Ti2Fe3Al (P4/mmm)
functional: PBEsol
mean atomic volume: 12.2 Å^3/atom

COSe (R3m, #160), +4.5% equibiaxial strain in (10-10), other strain components zero
functional: r2SCAN+D3(BJ)
lowest zone-center optical phonon frequency (negative if imaginary): 74.34 cm^-1

ordered Ga2Sb1.5As3.5 (R3, #146), same cell size and shape as Ga4Al3As7
functional: PBEsol
DOS near EF (about ±0.4 eV): 0.365 states/eV per atom

COS (R3m), +2% biaxial strain in the (10-10) plane, other dimensions held
functional: HSE06+D3
average electron effective mass: 1.52 m_0